QSGW with the vertex gives tetragonal magnesium titanium nitride MgTiN2 (#122) a quasiparticle band gap from QSGW including vertex corrections of 3.79 eV and a minimum direct band gap from QSGW with vertex corrections of 4.25 eV.